LAK on r²SCAN geometries predicts that an In atom (bonded to 4 O and 1 H; to 5 O without the defect; 2.00 Å from the defect) at an O vacancy holding one H (charge +1; as H on metal; the missing O was bonded to 2 In and 1 Ga; nearest metals Ga at 1.9 Å, In at 2.1 Å, In at 2.7 Å, In at 3.5 Å and In at 3.6 Å) in amorphous InGaZnO4 (remark: such values missed their lab check, which had only other elements; a learned potential made the glass; the sign means little, as η is near 1) has a ¹¹⁵In quadrupole coupling C_Q (eQV_zz/h) of -130 MHz.